Simulation summary

With r²SCAN-D4/SMD//B3LYP-D4 with 12 explicit outer waters, we obtain for the reaction [Ni(H$_{2}$O)$_{6}$]²⁺ + NH$_{2}$OH ⇌ [Ni(NH$_{2}$OH)(H$_{2}$O)$_{5}$]²⁺ + H$_{2}$O in aqueous solution (ligand, in any protonation state: hydroxylamine) (remark: the same calculation in ωB97M-V/SMD missed its lab check; the method's mean absolute error on like measurements is 1.9 log units) a log10 of the binding constant at 25 °C of 3.8. Calculations on the aqueous equilibrium [Cr(H2O)6]³⁺ + C2H4O7P2⁴⁻ ⇌ [Cr(C2H4O7P2)(H2O)4]⁻ + 2 H2O (ligand, in any protonation state: 1-hydroxyethane-1,1-diphosphonate) with PBE0-D3(BJ)/SMD//B3LYP-D4 with 12 explicit outer waters (remark: the same calculation in ωB97M-V/SMD missed its lab check; the method's mean absolute error on like measurements is 2.2 log units) yield a log10 of the binding constant at 25 °C of 22.4. With r²SCAN-D4/SMD//B3LYP-D4 with no outer waters, we obtain for the aqueous equilibrium [Au(H2O)2]⁺ + NH2OH ⇌ [Au(NH2OH)(H2O)]⁺ + H2O (ligand, in any protonation state: hydroxylamine) (remark: the same calculation in ωB97M-V/SMD missed its lab check; the method's mean absolute error on like measurements is 8.8 log units) a log10 of the binding constant at 25 °C of 12.0. Calculations on the aqueous equilibrium [Cu(H2O)4]⁺ + CHO2⁻ ⇌ [Cu(CHO2)(H2O)3] + H2O (ligand, in any protonation state: formate) with r²SCAN-D4/SMD//B3LYP-D4 with 12 explicit outer waters (remark: the same calculation in ωB97M-V/SMD missed its lab check; the method's mean absolute error on like measurements is 1.9 log units) yield a log10 of the binding constant at 25 °C of 2.2. Calculations on [Ru(NO$_{3}$)$_{2}$(H$_{2}$O)$_{4}$]⁺(aq) + NO$_{3}$⁻(aq) ⇌ [Ru(NO$_{3}$)$_{3}$(H$_{2}$O)$_{3}$](aq) + H$_{2}$O (ligand, in any protonation state: nitrate) with r²SCAN-D4/SMD//B3LYP-D4 with 12 explicit outer waters (remark: the same calculation in ωB97M-V/SMD missed its lab check; the method's mean absolute error on like measurements is 1.9 log units) yield a log10 of the binding constant at 25 °C of 4.0. Calculations on the reaction of [Au(CH$_{4}$N$_{2}$S)(H$_{2}$O)]⁺ with CH$_{4}$N$_{2}$S in water to give [Au(CH$_{4}$N$_{2}$S)$_{2}$]⁺ and H$_{2}$O (ligand, in any protonation state: thiourea) with ωB97M-V/SMD//B3LYP-D4 with 12 explicit outer waters (remark: this method missed its lab check; the method's mean absolute error on like measurements is 1.8 log units; a structure keeps a stray imaginary mode) yield a log10 of the binding constant at 25 °C of 10.2 and a standard Gibbs energy of reaction at 25 °C of -58.0 kJ/mol. Calculations on [ZnF(H$_{2}$O)$_{5}$]⁺ + F⁻ ⇌ [ZnF$_{2}$(H$_{2}$O)$_{4}$] + H$_{2}$O in water with ωB97M-V/SMD//B3LYP-D4 with no outer waters (remark: this method missed its lab check; the method's mean absolute error on like measurements is 8.1 log units) yield a log10 of the binding constant at 25 °C of 11.4 and a standard Gibbs energy of reaction at 25 °C of -64.9 kJ/mol. Calculations on [Ni(H$_{2}$O)$_{6}$]²⁺ + CN⁻ = [Ni(CN)(H$_{2}$O)$_{5}$]⁺ + H$_{2}$O (aqueous) (ligand, in any protonation state: cyanide) with PBE0-D3(BJ)/SMD//B3LYP-D4 with no outer waters (remark: the same calculation in ωB97M-V/SMD missed its lab check; the method's mean absolute error on like measurements is 8.8 log units) yield a log10 of the binding constant at 25 °C of 13.5.